Computed values

Calculations on a Br atom (in Br2Si; bonded to Si; one of 2 alike) of reacted SiBr4 (split into Br2Si (on Co and Si) and 2 × Br (on Co and Si)) on CoSi2(111) (bare, Si-Co-Si termination) (at a coverage of 0.91/nm²) with r²SCAN ΔSCF on r²SCAN+rVV10 geometries (remark: its lab check passed, but had no case like this; other products may be lower) yield a Br 3d5/2 binding energy (referenced to the Fermi level, calibrated to one measured line) of 68.86 eV.
With HSE06 ΔSCF on r²SCAN+rVV10 geometries, we obtain for a Br atom (in Br3Sn; bonded to Sn, and to Zn of the surface; one of 2 alike) of the adsorbed product of the step O-H* + SnBr4 → O-SnBr3* + HBr on hydroxylated wurtzite ZnO(0001), with 5.6 bridging OH per nm² (coverage 0.92 per nm²) (remark: its lab check passed, but had no case like this; the slab has an unscreened polarization field; the slab's own field lowers the top's lines by roughly 0.2 eV against the substrate's; the product may have lower forms) a Br 3d5/2 core-level binding energy (CLBE, from the surface's pre-adsorption vacuum level, aligned to one measured peak) of 72.16 eV.